We ran PBE on ordered Ti0.5Zr0.5N [P4/mmm] and found that its heat of formation is -1.7 eV atom⁻¹.

When Pt3NiGe2Si2 [Pm] is calculated with SevenNet-0 (machine-learned potential), the heat of formation is -0.6 eV atom⁻¹.